1. amorphous SiO2 surface with an OH density of 4.1 nm⁻², reaction O-H* + Hf(NMe2)4 → O-Hf(NMe2)3* + HNMe2 (Hf(NMe2)4 = tetrakis(dimethylamido)hafnium) at a full inhibitor layer of HCOOH (bound by HCOOH + OH* → CHO2* + H2O; 4.1 per nm²), less one molecule per cell,, 1.45 nm² surface unit cell: optB88-vdW//r²SCAN+rVV10 (remark: not checked against measurements; from a constrained structure, not a true saddle; one patch of a glass that a learned potential made; the slab has a lower form) transition-state energy relative to the separated reactants -1.20 eV, activation energy Ea referenced to the adsorbed state 0.03 eV